Within PBEsol with ACBN0's U's, SrCu2GeS4 (space group P3221) is found to have a calculated ACBN0 band gap of 1.79 eV. When SrCu2GeS4 (trigonal) is measured, the band gap is 2.8 eV.

delafossite copper aluminum oxide (space group R$\bar{3}$m, No. 166) was studied in PBEsol with ACBN0's U's, where its calculated ACBN0 band gap equals 3.42 eV.

ordered Mg$_{0.25}$Zn$_{0.75}$Se (space group I$\bar{4}$2m, No. 121) was studied in PBEsol with ACBN0's U's, where its calculated ACBN0 band gap equals 2.96 eV.